DFT results

| Crystal | System | Method | Al-N bond length of the newly formed bond in the product [Å] |
|---|---|---|---|
| β-Si3N4(0001) with 6.0 NH2 and 6.0 NH per nm² | reaction N-H* + AlCl3 → N-AlCl2* + HCl (first ligand exchange), 1.50 nm² cell | r2SCAN+rVV10 | 1.83 |